Calculated properties

Crystal & System & Functional & Remark & log₁₀ Γ (Γ in s⁻¹), minimum-barrier hop from metal-bonded H to hydroxyl, charge +1, T = 100 °C & log₁₀ Γ (Γ in s⁻¹), minimum-barrier hop from metal-bonded H to hydroxyl, charge +1, T = 250 °C & log₁₀ Γ (Γ in s⁻¹), minimum-barrier hop from metal-bonded H to hydroxyl, charge +1, T = 400 °C \\
\hline
an O vacancy holding one H in amorphous In-Ge oxide (In:Ge = 5:1) & mean over sites & DD-PBE0 + transition-state theory with r2SCAN prefactors & a learned potential made the glass; not checked against measurements; in r2SCAN it would probably ionise first at some sites & -0.5 & 3.4 & 5.6 \\